First-principles data

compound & space group & system & functional & remark & result \\
\hline
amorphous gallium zinc oxide with an atomic Ga:Zn ratio of 1:5 & - & Zn atom (bonded to 4 O at 1.92 to 2.07 Å) (the higher in coupling of 2 such), melt-quench model no. 5, without defects & LAK on r2SCAN geometries & such values missed their lab check; a learned potential made the glass & ⁶⁷Zn quadrupole coupling constant (C_Q) 32.6 MHz \\
wurtzite GaN & P63mc & Fe on Ga's site next to interstitial N, net spin 4 μB at charge 0 and 3 μB at charge -1 & HSE06 & such barriers missed their lab check, and real ones can be far lower & classical electron capture barrier at charge 0 from the configuration coordinate diagram 0.01 eV; Marcus activation energy for electron capture by the defect in charge state 0 0.01 eV; hole capture barrier from Marcus theory (initial charge state -1) 2.27 eV \\
antipolar o-Hf₀.₅Zr₀.₅O₂ (100) film (Pbca, freestanding, 6 cation layers thick) & - & indices for lattice parameters 10.0, 5.2 and 5.1 Å, cation planes alternately Hf and Zr, ε_biaxial = +1.5%, pristine surfaces & PBEsol on r2SCAN+rVV10 geometries & not checked against measurements; it may have no barrier to the lower form; only metastable & γ_surf (mean of both faces, relative to the equally strained crystal) 1.73 J m⁻²; energy with respect to strain-free monoclinic bulk (P21/c) 555.6 meV per cation; absolute value of the vacuum-level discontinuity across the film 0.00 eV \\
reactant complex of the gas-phase protolysis Hf(N(CH3)2)4 + (CH3)2NNH2 → Hf(CH3N(CH3)NH)(N(CH3)2)3 + HN(CH3)2 & - & S = 0 & r2SCAN-D4//ωB97X-D3(BJ) & not checked against measurements & enthalpy relative to the separated reactants at 298 K -51.7 kJ/mol \\
the reaction SiH2I2* → SiHI2* + H* on Si-terminated MnP-type RhSi(011) (axes b < a < c) precovered with 8.8 Cl per nm² & - & 1.58 nm² cell & RPBE//rev-vdW-DF2 & not checked against measurements & ΔE_r (each adsorbed species calculated separately) -0.81 eV \\
clean Ni(111) & - & Cl atom (in Cl4Mo; bonded to Mo, and to Ni of the surface; one of 2 alike) of the adsorbed product of the step MoCl5 → MoCl4* + Cl*, coverage = 1.20/nm2 & PBEsol ΔSCF on r2SCAN+rVV10 geometries & not checked against measurements; the product may have lower forms & Cl 2p3/2 binding energy shift relative to Cl bonded to H in gas-phase HCl (work function of the adsorbate-free surface added) -3.64 eV \\
diamond cubic elemental silicon & - & gallium-tellurium pair (Ga(Si)–Te(Si)), charge 0, spin 1/2, about C3v symmetry, nucleus: Si with 3 Si at 2.33 to 2.34 Å and 1 Te at 2.62 Å, with the most spin, mean of 3 alike & DD-PBE0 on HSE06 geometries & the cell is far too small for this state; sensitive to the k-mesh; the isotropic part lacks core polarization & ²⁹Si Fermi contact term -7.20 MHz; silicon-29 dipolar hyperfine coupling constant (A∥ − A_iso)/2 -7.55 MHz \\
wurtzite aluminium nitride & P6₃mc, hexagonal & substitutional silicon on the nitrogen site (Si(N)), defect conc. 1E20/cm3, q = +1, 2 unpaired e⁻, excl. free-carrier scattering & r2SCAN + T-matrix and Boltzmann transport & this method missed its lab check on dopants that give free carriers; the defect's scattering is probably a little low; leaves out scattering by the defect's spin or reorientation & average phonon-defect scattering rate at 2 THz 8.6 ns⁻¹; average phonon-defect scattering rate at 3 THz 110 ns⁻¹; average phonon-defect scattering rate at 4 THz 460 ns⁻¹; average phonon-defect scattering rate at 6 THz 190 ns⁻¹; average phonon-defect scattering rate at 8 THz 180 ns⁻¹; average phonon-defect scattering rate at 12 THz 180 ns⁻¹ \\